Calculated properties

Compound, Space group, System, Theory, Remark, Result
α-cristobalite SiO2(101) with 4.9 Q³ silanols/nm², -, "surface O atom (bonded to Si; accepting an H bond from N, accepting 2 H bonds from O; 0.3 Å below the adsorbate-free surface's top heavy atom) beside reacted N,N'-dimethyl-2,4-pentanediimine (enamine) (turned into C7H15N2 (with H from the slab, with no bond to the surface)), coverage 0.61 per nm²", r2SCAN on r2SCAN+rVV10 geometries, other products may be lower, "ground-state QTAIM charge of O -1.54 e; final-state partial charge on O from Bader analysis, including the charge of the core hole -0.86 e"
"hydroxylated monoclinic HfO2(-111), with 2.3 terminal OH and 2.3 bridging OH per nm²", -, "O atom (bonded to C and Si; accepting an H bond from O) of intact adsorbed (3-aminopropyl)triethoxysilane, coverage 0.76 per nm²", r2SCAN on r2SCAN+rVV10 geometries, "partly dissociated, with a bond stretched by over 18%; a bond of the surface opens", "ground-state QTAIM charge of O -1.37 e; final-state partial charge on O from Bader analysis, including the charge of the core hole -0.79 e; Bader electrons gained by the adsorbate upon core-hole creation (overestimates the charge transfer) 0.16"
HZO, Pc, "hydrogen-hydrogen pair (H_i–H_i), polar orthorhombic phase, Hf and Zr in alternate (001) planes, charge -2, atom: O with 2 Hf at 2.05 to 2.44 Å, 2 Zr at 2.09 to 2.33 Å and 2 O at 2.45 to 2.50 Å, 2.2 Å from the defect", r2SCAN meta-GGA, -, O Bader charge q (ground state) -1.31 e; Δq_Bader(O) relative to the pristine bulk 0.01 e
Si(111) with a full monolayer of OH in on-top sites, -, "surface O atom (bonded to Si, and to Hf of the adsorbate; 0.1 Å below the adsorbate-free surface's top heavy atom) beside the adsorbed product of the step O-H* + HfCl4 → O-HfCl3* + HCl, coverage 0.87 per nm²", r2SCAN on r2SCAN+rVV10 geometries, an idealized termination; the product may have lower forms, "ground-state QTAIM charge of O -1.44 e; final-state partial charge on O from Bader analysis, including the charge of the core hole -0.86 e"
pristine surface of amorphous InGaZnO4, -, "surface O atom (bonded to Ga and In, and to In of the adsorbate; 0.8 Å below the adsorbate-free surface's top heavy atom) beside reacted (3-dimethylaminopropyl)dimethylindium (split into C6H15InN (on O) and CH3 (on In)), coverage 0.86 per nm²", r2SCAN on r2SCAN+rVV10 geometries, "one small patch, and a learned potential made the glass; other products may be lower", "ground-state QTAIM charge of O -1.29 e; final-state partial charge on O from Bader analysis, including the charge of the core hole -0.79 e"
RuAl(110) (clean surface), -, "O atom (in OH; bonded to H, and to Al and 2 Ru of the surface; one of 2 alike) of reacted H2O2 (split into 2 × OH (on Al and Ru)), coverage 1.00 per nm²", r2SCAN on r2SCAN+rVV10 geometries, other products may be lower, "ground-state QTAIM charge of O -1.40 e; final-state partial charge on O from Bader analysis, including the charge of the core hole -1.03 e; Bader electrons gained by the adsorbate upon core-hole creation (overestimates the charge transfer) 0.43"
cubic yttrium oxide, Ia-3, "fluorine replacing oxygen, charge -1, atom: O with 4 Y at 2.21 to 2.30 Å and 1 F at 2.56 Å, 2.6 Å from the defect", r2SCAN meta-GGA, -, O Bader charge q (ground state) -1.46 e; Δq_Bader(O) relative to the pristine bulk 0.01 e
tetragonal rutile tin dioxide, -, "vacancy-indium pair (V_O–In_Sn), charge +1", r2SCAN meta-GGA, -, "O Bader charge (one atom, 2.1 Å from the defect center) -1.25 e; O Bader charge averaged over 2 atoms located 2.3 Å from the center of the defect -1.27 e; O Bader charge (one atom, 2.5 Å from the defect center) -1.27 e; Sn Bader charge (one atom, 2.7 Å from the defect center) 2.47 e; O Bader charge averaged over 2 atoms located 3.1 Å from the center of the defect -1.27 e; Sn Bader charge (one atom, 3.2 Å from the defect center) 2.46 e"
wurtzite zinc oxide, P6_3mc, "vacancy-lithium pair (V_O–Li_Zn), charge +1", r2SCAN meta-GGA, -, "O Bader charge (one atom, 3.4 Å from the defect center) -1.26 e; O Bader charge averaged over 2 atoms located 3.5 Å from the center of the defect -1.26 e; Zn Bader charge averaged over 2 atoms located 3.7 Å from the center of the defect 1.27 e; Zn Bader charge averaged over 2 atoms located 3.9 Å from the center of the defect 1.27 e; O Bader charge averaged over 2 atoms located 4.3 Å from the center of the defect -1.26 e"
α-alumina, R-3c, "vacancy-germanium pair (V_O–Ge_Al), charge -1, atom: O with 3 Al at 1.78 to 1.89 Å and 1 Ge at 2.14 Å, 2.1 Å from the defect", r2SCAN meta-GGA, the vacancy's electrons may be shared out unevenly, O Bader charge q (ground state) -1.61 e; Δq_Bader(O) relative to the pristine bulk 0.07 e
gaseous ozone (O3), -, "O atom (bonded to 2 O), isolated molecule", r2SCAN on r2SCAN+rVV10 geometries, -, "ground-state QTAIM charge of O 0.20 e; final-state partial charge on O from Bader analysis, including the charge of the core hole 0.21 e"
bare β-Ga2O3(010), -, "O atom (in C5HF6O2; bonded to C, and to Ga of the surface) of reacted hexafluoroacetylacetone (enol) (split into C5HF6O2 (on Ga and O) and H (on O)), coverage 0.73 per nm²", r2SCAN on r2SCAN+rVV10 geometries, "the surface is metastable, as it has a lower form; other products may be lower", "ground-state QTAIM charge of O -1.23 e; final-state partial charge on O from Bader analysis, including the charge of the core hole -0.71 e; Bader electrons gained by the adsorbate upon core-hole creation (overestimates the charge transfer) 0.35"